Compound; Symmetry; Case; Functional; Remark; Result
a-Ta2O5 (4.7 OH/nm²); -; "reaction C4H12NOSi* + H2 → C4H13NOSi + H* at a full inhibitor layer of bis(dimethylamino)dimethylsilane (bound by SiMe2(NMe2)2 + H* → SiC4H12N* + C2H7N; 3.1 per nm²), 1.27 nm² cell"; ωB97M-V//r²SCAN+rVV10; "r2SCAN+rVV10 missed its lab check on layers' densities and losses; an unconfirmed saddle; one patch of a glass that a learned potential made; the slab has a lower form"; "activation barrier from the adsorbed state 1.73 eV; energy of the transition state with respect to the separated reactants 1.68 eV"
NiSi2; Fm-3m; antisite disorder, long-range order parameter 0.89, where 1 is ordered and 0 random, atoms at rest, averaged over directions; LDA + Kubo-Greenwood on PBEsol geometries; not checked against measurements; residual electrical resistivity 59.0 uOhm cm